Calculated properties

## magnesium niobium oxide (Mg3Nb6O11) [P-3m1, no. 164]
DFT-r2SCAN results
electron DOS effective mass: 2.8 m_e
conduction-band effective DOS at 300 K: 1.2e+20 cm^-3
E_CB2 − E_CB1: 1.14 eV
hole mass: 2.1 m_e
density-of-states mass md* for holes: 3.2 m_e
VB effective density of states at 300 K: 1.5e+20 cm^-3